Computed values

## WNiP in P-62m
PBEsol results
theoretical band gap: 0.00 eV

## HfTeS4 in C2/m
HISS+SOC results
theoretical band gap: 1.55 eV

## HfGaGe in Imma
WC results
theoretical band gap: 0.00 eV

## Na2InAlS4 in I-4
HSE06 results
theoretical band gap: 3.78 eV

## In2BiSe in R-3m, on the lattice of In2BiTe
HSE06 results
theoretical band gap: 0.00 eV

## HfIrSi2 in Pmn21
r2SCAN results
theoretical band gap: 0.00 eV

## Nb2W2CN3 in P3m1
r2SCAN+SOC results
theoretical band gap: 0.00 eV

## MgCd4S5 in R3m
B1WC results
theoretical band gap: 2.27 eV